r2SCAN+rVV10 gives Sc7In3 (space group Immm, No. 71) a density of 4.77 g/cm3, an energy relative to competing phases of 15 meV per atom, an atomisation energy per atom of 4.18 eV per atom and a DOS at EF of 0.57 per eV per atom.

r²SCAN gives KSrNb2O6F (space group Ima2, No. 46) a density of 4.63 g/cm3, an energy relative to competing phases of 13 meV per atom and an atomisation energy per atom of 6.15 eV per atom.

r2SCAN+rVV10 predicts that TlCrSnS4 (space group Pm, No. 6) has a density of 4.93 g/cm3, an energy relative to competing phases of -7 meV per atom and an atomisation energy per atom of 3.86 eV per atom.

r²SCAN gives ScTi2N3 (space group P-3m1) a density of 5.02 g/cm3, an energy relative to competing phases of 0 meV per atom and a DOS at EF of 0.33 per eV per atom.